We ran DFT (PBE) on Cs2Se (space group Fm-3m) and found that its heat of formation is -1.09 eV/atom.